Si₃N₄ on polar-face Al₀.₂₅Ga₀.₇₅N, Ga atom (bonded to 4 N at 1.94 to 1.96 Å; 4.3 Å from the defect's centre; 5.9 Å into the Al0.25Ga0.75N from the interface at the metal face (0001) of Al0.25Ga0.75N) at interstitial H (charge +1; 3.9 Å into the Al0.25Ga0.75N from the interface at the metal face (0001) of Al0.25Ga0.75N) in a stack | HSE06 ΔSCF (remark: atoms' shifts narrowly missed their lab check; one small model of the interface) | core-level Ga 2p binding-energy shift (relative to the mean line inside the Al0.25Ga0.75N without the defect) 0.27 eV
4H-SiC, sulfur-fluorine pair (S_C–Fᵢ), 4H polytype, charge 0, spin 1/2, on the hexagonal site of C, about Cs symmetry, nucleus: C with 4 Si at 1.88 to 1.89 Å, 3.55 Å from the atom with the most spin, mean of 2 alike | DD-PBE0 on HSE06 geometries (remark: probably depends on the cell's size; a mean over unlike nuclei or directions) | isotropic ¹³C hyperfine coupling a 28.3 MHz | axial ¹³C hyperfine coupling b (A∥ = a + 2b) 0.14 MHz | net spin on the atom (in its Voronoi cell) 0.005 electrons
N-doped 4H-SiC (P6₃mc, 0.781% of Si sites substituted, 3.8×10²⁰ cm⁻³), charge-neutral periodic doping, quasicubic site bonded to 4 carbon atoms, cell fixed to the undoped r2SCAN lattice, dopant site symmetry m, no spin-orbit interaction | r2SCAN (remark: not checked against measurements; another form is close in energy, and other methods may prefer it) | dopant scattering potential for electrons (rms matrix element times cell volume, between states 1.18 Å⁻¹ apart and 0.00 eV from the band edge) 51 eV Å³
V_As close to the interface of Al₂O₃ and As-terminated In₀.₅Ga₀.₅As(001), 1.1 Å into the In0.5Ga0.5As from interface 1, the upper As-terminated (001) face of In0.5Ga0.5As against Al2O3, at a site bonded to 1 Al + 1 Ga + 1 In | HSE06 (remark: one site in one model; one charge is only metastable; not converged with the cell's size; this method missed its lab check) | vertical level above valence band of In0.5Ga0.5As (charge +2 to +3) -0.03 eV | relaxation energy after the vertical transition (charge +2 to +3) 0.57 eV | mass-weighted displacement ΔQ between the charge states (+3/+2) 8.0 amu^½ Å
amorphous 3:2:1 indium-gallium-zinc oxide, O atom (bonded to 2 In and 1 Ga; 1.83 Å from the defect) at interstitial H (charge -1; as a hydroxyl; nearest metals In at 2.4 Å, Zn at 2.4 Å, In at 2.5 Å, Ga at 2.6 Å and In at 3.1 Å) | r2SCAN (remark: not checked against measurements; a learned potential made the glass; metals trap two of the electrons, and in HSE06 such forms are almost never as stable as charge +1; without the cell's charged background, about 0.2 eV higher per unit of positive charge; with the core hole its sign may differ) | initial-state O 1s binding-energy shift (relative to its element's mean in the defect-free film) 0.16 eV | initial-state O 1s binding-energy shift (relative to the same atom without the defect) 0.33 eV
gaseous Zr(NHMe)(NMe2)3, name: tris(dimethylamido)(methylamido)zirconium | ωB97X-D3(BJ) | zero-point energy 8.128 eV
hydroxylated (101) face of α-cristobalite SiO₂ with 4.9 OH nm⁻² present as single silanols, band of the Si-O stretch of O bonded to Ru and Si (one mode per cell) at the reacting site after the step O-Ru(C5H5)* + H2O + H2O → O-Ru(OH)* + CpH + H2O (earlier: RuCp2 binds at O-H and loses Cp as CpH), computational cell 1.6 nm² in area | PBEsol (remark: such values missed their lab check in r2SCAN+rVV10; the product may have lower forms) | harmonic wavenumber 1008 cm-1
amorphous Ta2O5 with 4.7 OH per nm², surface Ta atom (bonded to 5 O, and to O of the adsorbate; 1.9 Å below the adsorbate-free surface's top heavy atom) beside intact adsorbed EtOH, coverage 0.79 per nm² | r2SCAN+rVV10 (remark: one small patch, and a learned potential made the glass; the surface is metastable, as it has a lower form) | shortest bond length Ta-O 1.91 Å | longest bond length Ta-O 2.06 Å | bond length Ta-O (to the adsorbate) 2.25 Å
ZrHfO₄ (space group Pc), aluminum-nitrogen pair (Al_Hf–N_O), polar orthorhombic phase, Hf and Zr in alternate (001) planes, charge +3, spin 1/2, on the O site with 2 Hf and 1 Zr at a mean 2.11 Å, about C1 symmetry, nucleus: Zr with 7 O at 2.09 to 2.28 Å, 3.19 Å from the atom with the most spin | HSE06 (remark: the isotropic part lacks core polarization) | axial ⁹¹Zr hyperfine coupling b (A∥ = a + 2b) -1.57 MHz
diamond (C), boron-oxygen pair (B_C–O_C), most favourable atomic arrangement for each defect charge | DD-r2SCAN | transition level above valence band (+1/0) 1.31 eV | pressure coefficient of the transition level's height above the valence band (+1/0) 6 meV/GPa | pressure coefficient of the transition level's depth below the conduction band (+1/0) -1 meV/GPa
m-phase ZrO₂(010) film between TiN(001) contacts with 5.5 added oxygen atoms per square nanometer, interstitial C (1.3 Å outside the electrode's outer plane; nearest its centre are C at 0.0 Å, O at 1.3 Å and O at 1.3 Å) in a stack | PBEsol on r2SCAN geometries (remark: atoms' shifts narrowly missed their lab check; one small model of the interface) | initial-state O 1s binding-energy shift caused by the defect (one atom 1.3 Å from the defect's centre, the lower in value of 2 sorts there) 1.25 eV | initial-state O 1s binding-energy shift caused by the defect (one atom 1.3 Å from the defect's centre, the higher in value of 2 sorts there) 1.78 eV | initial-state N 1s binding-energy shift caused by the defect (one atom 1.3 Å from the defect's centre) 0.91 eV | initial-state Ti 2p binding-energy shift caused by the defect (one atom 2.6 Å from the defect's centre) -0.53 eV | initial-state O 1s binding-energy shift caused by the defect (one atom 2.6 Å from the defect's centre) -0.16 eV | initial-state Ti 2p binding-energy shift caused by the defect (one atom 2.7 Å from the defect's centre, the lower in value of 2 sorts there) -0.68 eV
OH-terminated amorphous HfO₂ (6.7 OH nm⁻²), band of the Hf-Cl stretch of Cl bonded to Hf (mixed with the antisymmetric Hf-O stretch of OH bonded to two Hf; 2 modes per cell) at the reacting site before the step O-HfCl3* + H2O → O-HfCl2(OH)* + HCl (earlier: HfCl4 binds at O-H and loses Cl as HCl), computational cell 1.2 nm² in area | r2SCAN+rVV10 (remark: one small patch, and a learned potential made the glass; less sure, as it couples to atoms that were held) | share of the named motion in the band 46 %